Formula & Symmetry & System & Method & Remark & Result \\
\hline
gaseous GaCl(NH2)2 & - & name: diamidochlorogallium & PBE0-D3(BJ)//ωB97X-D3(BJ) & - & vertical ionization energy 9.32 eV \\
cubic GaP (gallium phosphide) & No. 216 & Al on Ga's site at the intrinsic stacking fault on (111), charge 0 & r2SCAN (VASP) & - & relaxation volume at a bulk-like site far from the fault plane 0.1 Å3 \\
AlF adsorbed on Al-terminated Al3Ta(110) & - & - & RPBE//rev-vdW-DF2 & the same calculation in rev-vdW-DF2 missed its lab check on binding energies & harmonic free energy of adsorption at 10 Pa and 200 °C -0.07 eV; harmonic free energy of adsorption at 10 Pa and 300 °C 0.15 eV; harmonic free energy of adsorption at 10 Pa and 400 °C 0.37 eV \\
aqueous cleavage of the B-O bond of [B(OH)F2-OSiH3]⁻ (a cluster model of borosilicate glass) by HF with H3O⁺ & - & 3 further explicit waters, etchant at 1 mol/L, its parts already together, dissociative path & LC-ωPBE-D3(BJ)/SMD//B3LYP-D4 & this method missed its lab check; no saddle was found, so a constrained structure stands in for it & ΔG‡ of TS2 (B–F bond making with H transfer, 25 °C) measured from the separated reactants 46.2 kJ mol⁻¹ \\
non-crystalline SiO$_2$ with 4.1 surface OH groups per square nanometer & - & reaction [C2H3O2]* + Mo(PhEt)2 → [C2H3O2]Mo(PhEt)* + PhEt (Mo(PhEt)2 = bis(ethylbenzene)molybdenum) at a full inhibitor layer of acetic acid (bound by AcOH + OH* → C2H3O2* + H2O; 3.4 per nm²), less one molecule per cell,, 1.45 nm² cell & optB88-vdW//r2SCAN+rVV10 & not checked against measurements; one patch of a glass that a learned potential made; the separated products may be too high; the slab has a lower form & overall reaction energy, separated reactants to separated products 1.31 eV \\
amorphous InGaZnO$_4$ with a low mass density of 4.75 g cm⁻³ & - & Ga atom (bonded to 4 O; 3.83 Å from the defect) at interstitial H (charge -1; as H on metal; nearest metals In at 1.7 Å, Zn at 2.8 Å, Ga at 3.6 Å and Ga at 3.8 Å) & HSE06 on r2SCAN geometries & such values missed their lab check; a learned potential made the glass; usually not the lowest form at this charge & ⁷¹Ga C_Q -10.2 MHz \\
(10-10) surface of AlN with one NH$_2$ group bound to each outermost aluminum atom and one hydrogen atom to each outermost nitrogen atom & - & N atom (in H4HfN2; bonded to 2 H and Hf; accepting an H bond from N; one of 2 alike) of the adsorbed product of the step N-H* + N-Hf(NH2)3* → (N)2Hf(NH2)2* + NH3 (earlier: HfCl4 binds at N-H and loses Cl as HCl, then NH3 replaces the grafted group's Cl with NH2, releasing HCl (three times)), coverage 1.08 per nm² & r2SCAN ΔSCF on r2SCAN+rVV10 geometries & not checked against measurements; the product may have lower forms & N 1s core-level shift with respect to N bound to 3 H atoms in gaseous NH$_3$ -3.30 eV; initial-state contribution to the nitrogen 1s chemical shift from nitrogen with 3 bonded hydrogen neighbours in NH$_3$ vapour -0.57 eV; screening contribution to the N 1s binding energy shift with respect to N bound to 3 H atoms in gaseous NH$_3$ -2.73 eV \\
near-interface O vacancy in Al$_2$O$_3$/4H-SiC(0001) & - & 3.4 Å into the amorphous Al2O3 from interface 1, the Si face, (0001), of 4H-SiC against Al2O3, at a site bonded to 3 Al & TASK & one site in one model; a metastable level in HSE06; includes a wider rearrangement of the stack; not converged with the cell's size; a lower structure may be missing; the same calculation in HSE06 missed its lab check & Fermi level above the 4H-SiC VBM at which charge states +2 and +1 have equal formation energy 2.77 eV \\
short-circuited WN(0001)/GaN(0001)/WN(0001) capacitor with a wurtzite film and N-terminated electrodes & - & 8 cation planes thick, NiAs-type WN strained to fit the film, abrupt single-domain model & PBEsol with a finer k-mesh on r2SCAN+rVV10 geometries & the same calculation in r2SCAN+rVV10 missed its lab check; an electrode reconstructed; includes any change in the interface's bonding & change in electron barrier height on polarisation reversal (pointing away from the electrode minus towards it) -0.09 eV \\
cyclo-CH(CH$_2$CH$_3$)CH$_2$CH$_2$CH$_2$CH$_2$CH$_2$ adsorption structure on Ru(10-11) & - & - & detailed balance with unit sticking on r2SCAN+rVV10//rev-vdW-DF2 & the same calculation in rev-vdW-DF2 missed its lab check on binding energies & log₁₀ of the desorption rate coefficient in s⁻¹ at 200 °C 3.8; log₁₀ of the desorption rate coefficient in s⁻¹ at 300 °C 6.0; log₁₀ of the desorption rate coefficient in s⁻¹ at 400 °C 7.6 \\
CH$_2$* → CH* + H* on the Si/Ti-terminated C54-TiSi$_2$(131) surface (lattice parameters a < b < c) & - & - & optB88-vdW//rev-vdW-DF2 & not checked against measurements & reaction energy for separately adsorbed reactants and products 0.10 eV \\
freestanding (011)-oriented HfO$_2$ thin film 8 cation layers thick, cut from the ferroelectric orthorhombic Pca2_1 phase & - & polar axis c, at -3% biaxial strain, bare & one-shot HSE06 on r2SCAN+rVV10 orbitals and geometries & not checked against measurements; it may have no barrier to the lower form; only metastable; the k-mesh can miss a band edge & ionisation energy of the positively polarised face 5.68 eV; E$_{vac}$ − E$_{VBM}$ at the negative polar surface 7.21 eV; E$_{vac}$ − E$_{CBM}$ at the positive polar face 2.57 eV; electron affinity of the negative polar surface 4.09 eV; theoretical bandgap energy (counting any surface states) 3.1 eV \\
the hcp Ti(0001) / CsCl-type RuAl(110) junction & - & listed from the bottom up, matched at 10:6 surface cells, strained by up to 0.8%, each crystal's close-packed rows turned from the last one's by 19° & RPBE & the same calculation in r2SCAN missed its lab check; an idealized interface & adhesion work of RuAl atop Ti 3.96 J m⁻² \\
c-boron nitride & - & point defect $\mathrm{C_{i}}$ & r2SCAN with HSE06 band edges & a lower state may be missing & most positive stable charge state 2 e \\
a 5-atom Cu cluster on bare tetragonal W2N(001), of the β-Mo2N type & - & lowest form found, unreacted with the surface & r2SCAN+rVV10 & this method missed its lab check; a much lower form may have been missed; the program warned about an electronic state; the slab's magnetism may be an artefact; a cluster changed between flat and heaped in this method; the surface is metastable, as it has a lower form & E$_b$ = [n E$_{adatom}$/slab − E$_{cluster}$/slab − (n − 1) E$_{slab}$]/n 0.11 eV; E_(N−1) + E$_1$ − E$_N$ (adsorbed clusters and isolated adatom) 0.37 eV; formation energy per atom with respect to bulk metal 0.12 eV; average energy per atom needed to remove all atoms of the cluster from the surface to vacuum as free atoms 4.01 eV; energy cost of dividing into two surface-bound clusters with 3 and 2 atoms 1.17 eV \\
wurtzite ZnO & P63mc & Rh on Zn's site, net spin 2 μB at charge +1 and 3 μB at charge 0 & HISS & a lower electronic state was found; one vibration describes it poorly; such barriers missed their lab check, and real ones can be far lower & classical thermal barrier for electron capture from the 1D configuration-coordinate model, starting charge state +1 0.08 eV; Marcus electron-capture barrier, q = +1 0.00 eV; classical hole capture barrier at charge 0 from the configuration coordinate diagram 0.04 eV; ΔE$_b$ for h⁺ capture (Marcus), initial charge state 0 0.01 eV \\
Σ41 (910)[001] symmetric tilt grain boundary in bcc Mo & - & - & RPBE & not checked against measurements; may depend on the cell's size & interfacial work of separation 4.66 J m⁻² \\
otherwise H-passivated Ge(001)-2×1 surface & - & reaction SiH2* → Si* + H2(g) (elimination from an adsorbed fragment; the group's H leaves with one of its own H atoms) bridging neighbouring atoms of two dimers in one row (Ge and Ge), 2.56 nm² cell & ωB97M-V//r2SCAN+rVV10 with a CCSD(T) cluster correction & not checked against measurements & reaction energy with products at infinite separation 1.31 eV; reaction energy, final state = products on the surface before desorption 1.29 eV; E$_{des}$ of the gaseous product 0.02 eV \\
gas-phase reaction InH2(NCO) → InH + HNCO & - & - & PBE0-D3(BJ) & not checked against measurements & reaction enthalpy change, ΔH$_{rxn}$ (298 K) 76.4 kJ mol⁻¹; molar reaction entropy Δ_rS_m at 298 K and 1 bar 124 J/(mol K) \\
polar orthorhombic (Pca21) Hf$_{0.5}$Zr$_{0.5}$O$_2$ with Ca on 3.12% of the cation sites and compensating vacancies on 1.56% of the O sites & - & (111) film at -2% biaxial strain, one quasi-random Zr16Hf15CaO63 cell, lowest unconstrained path found for polarization reversal in 32 formula units & GGA-PBEsol & not checked against measurements & energy barrier for polarization reversal 27.3 meV per formula unit \\
an O vacancy with added 2 H near the interface of amorphous SiO2 on amorphous InGaZnO4 (model 2) & - & 1.2 Å into the amorphous InGaZnO4 from interface 1 & r²SCAN & one site in one model; the defect moves or rebonds away from this site; a nearby site is lower; a lower structure may be missing; the passivant doesn't stay bonded at the defect; binding against interstitial H probably comes from the glass's unlike sites, not an attraction; an unsure charge correction; not checked against measurements & interstitial-H binding energy (positive if bound) relative to 2 separate H_i 5.0 Å into amorphous InGaZnO$_4$, Fermi energy at the a-InGaZnO$_4$ gap center 1.14 eV \\
Al atom adsorbed on the surface of a freestanding 1T-HfS$_2$ monolayer & - & - & HSE & such sites, shapes and spins missed their lab check & z(Al) − z(outer atomic plane), charge state q = +1 1.74 angstrom; net atomic charge of Al from Bader analysis, charge state +1 0.96 e \\
hydrogen interstitial (H_i) in amorphous In-Zn oxide with In:Zn = 1:5 & - & 150-atom sample no. 2, Fermi level at the conduction band minimum, against ½H2 & r²SCAN & a learned potential made the glass; not checked against measurements; the trap may ionise in a larger cell & E$_{form}$ at the most stable site (OH beside 2 trapped e⁻, q = -1) 1.31 eV \\
atomic F on AlF-precovered Rh(111) (9.9 AlF/nm²) & - & 1.01 nm² cell & optB88-vdW//rev-vdW-DF2 & the same calculation in rev-vdW-DF2 missed its lab check on clean surfaces; the layer rearranges into a higher form than its reference, and a lower one may exist & adsorption energy, with more negative values meaning stronger binding -2.33 eV; change in adsorption energy relative to the clean surface (positive = weaker binding) 1.41 eV \\
the gas-phase dissociative electron attachment e⁻ + ZrCl2(OtBu) → ZrCl2⁻ + OtBu & - & - & B2GP-PLYP-D3(BJ)//ωB97X-D3(BJ) & not checked against measurements & thermochemical onset at 0 K 4.09 eV \\
GaN(10-10) (initially clean) + 4.1 HF(ads) per nm² & - & 0.99 nm² cell & r2SCAN+rVV10 & - & ΔE$_{vac}$ vs. the unmodified surface (referenced to the potential deep in the slab) 1.42 eV \\
clean GaAs(001)-β2(2×4), strained by −3.0% in its plane & - & reaction 2 As (top layer) → As2(g) + a dimer vacancy (desorption of a group V dimer) at the two atoms of one dimer (bare As and bare As), the dimer is a top one, 2.40 nm² cell & ωB97M-V//r2SCAN+rVV10 & not checked against measurements; for the first to leave a perfect terrace & reaction energy with products at infinite separation 3.47 eV \\
the gas-phase ion-pair formation e⁻ + RuH(CO)3 → Ru(CO)3⁺ + H⁻ + e⁻ & - & - & r2SCAN-D4//ωB97X-D3(BJ) & not checked against measurements & thermochemical onset at 0 K 9.59 eV \\
one Rh atom on free-standing monolayer 1T-SnS2 with one S vacancy in the upper face & - & - & RPBE on r2SCAN+rVV10 geometries & the same calculation in r2SCAN+rVV10 missed its lab check & depth of the deepest binding site below the free-atom energy (positive if bound) 5.16 eV; energy of the transition state for crossing the sheet, with the free atom as zero -2.87 eV; most favourable site energy, adatom on the perfect sheet taken as zero -1.11 eV; saddle-point energy for permeation through the sheet, relative to an adatom on the pristine sheet 1.18 eV \\
amorphous In-Ga-Zn oxide (In:Ga:Zn = 10:1:1) & - & In atom (neighbours O at 2.06, 2.09, 2.12, 2.15 and 2.17 Å; nearest metal In at 3.23 Å; 3.88 Å from the defect) at interstitial H (charge +1; as a hydroxyl; nearest metals Ga at 2.4 Å, In at 2.6 Å, In at 2.9 Å, In at 3.1 Å and In at 3.3 Å) & HSE06 on r2SCAN geometries & such values missed their lab check, which had only other elements; a learned potential made the glass; includes a lasting rearrangement of the glass & ¹¹⁵In quadrupolar coupling constant C_Q 205 MHz; quadrupolar asymmetry parameter η$_Q$ 0.45 \\
amorphous SiO$_2$ layer between (001)-oriented TaN electrodes with an additional 4.0 oxygen atoms per square nanometre & - & O atom (bonded to 1 Si at 1.65 Å and 1 Ta at 1.92 Å with an angle of 156°; 2.2 Å into the amorphous SiO2 from the electrode's outer plane) in a stack & r2SCAN ΔSCF & atoms' shifts narrowly missed their lab check; one small model of the interface; the oxide's binding energies are probably too high & O 1s core-electron binding energy (CEBE) from the Fermi level, with one-line calibration to experiment 531.16 eV \\
non-crystalline In-Ga oxide of metal composition In:Ga = 3:1 & - & H atom (neighbours In at 1.90 Å (which has 5 O), In at 1.97 Å (4 O); nearest O at 2.40 and 2.53 Å) at interstitial H (charge -1; as H on metal; nearest metals In at 1.9 Å, In at 2.0 Å, In at 3.2 Å, In at 3.4 Å and In at 3.5 Å) & LAK on r2SCAN geometries & such values missed their lab check, which had only other elements; a learned potential made the glass; usually not the lowest form at this charge; the sign means little, as η is near 1 & nuclear quadrupole coupling constant C_Q of ²H 0.034 MHz; quadrupolar asymmetry parameter η$_Q$ 0.94 \\